DFT results

We ran RPBE on rescaled PBEsol geometries on the step running along the [0001] direction on the (10-10) facet of Co (P6_3/mmc, #194) (no reconstruction, monolayer-high) (remark: not checked against measurements; not resolved from the numerical error) and found that its A in the step energy per length β(w) = β_0 + A/w² (w = terrace width) is 22 meV Å.
We ran r2SCAN meta-GGA on Mg at the coincidence-site interface joining Cu(001) to TiN(001) (Cu-site substitutional solute 0.9 Å off the interface plane, 1 solute per 0.83 nm², 13:9 surface-cell ratio, 33.7° in-plane rotation, TiN under 1.5% and 1.5% strain) (remark: not checked against measurements; an idealized interface, with no sites tried inside the TiN) and found that its impurity segregation energy with respect to the substitutional position in bulk Cu (negative = attractive) is -0.59 eV.
When the P knock-on in InP (F-43m, #216) (single 10.9 eV recoil event, 4 In nearest neighbours, 144-atom supercell at 0 K, initial velocity ~3° from [100] and 52° from the vector to one of those neighbours, aimed to miss the In atom 4.5 Å ahead by 1.9 Å) is calculated with PBEsol on r²SCAN geometries (remark: not checked against measurements), the highest potential energy of any trajectory frame, referenced to the ideal crystal is 8.23 eV.
We ran DD-r²SCAN on a substitutional Os impurity at the Zn site in ZnO (minimum-energy configuration at every charge state) (remark: not checked against measurements) and found that its charge-state +3 relaxation volume, Fermi level pinned to the valence band edge is 16.9 Å3, its relaxation volume in charge state +3 with the Fermi level at the conduction band minimum is 24.3 Å3, its gradient of formation energy against tensile biaxial strain, (001) plane, charge +3, p-type limit (E_F at VBM) is -266 meV/%, its dE_f/dε for uniaxial stress ∥ [100] (ε > 0 in tension, q = +3, E_F = E_VBM, min. over orientations) is -74 meV/% and its max. dE_f/dε over orientations (uniaxial stress ∥ [100], tensile ε > 0, q = +3, E_F = E_VBM) is -70 meV/%.